LAK predicts that Cd₂BiTaO₆ in R3̄ ((0001) biaxial strain, ε_∥ = -3%, ε_⊥ = 0) has an electron band mass of 0.48 m0.

LDA (VWN) predicts that BiNbSe₄ in P6̄m2 has a calculated VBM–CBM gap of 0.00 eV.

DFT (PBEsol) gives CsW3O9 in P6/mmm (at 5 GPa) a volume per atom of 13.7 Å^3/atom.

r²SCAN+rVV10 gives 3R-MoSSe a softest optical mode frequency at q = 0 (negative if unstable) of 208.6 cm⁻¹.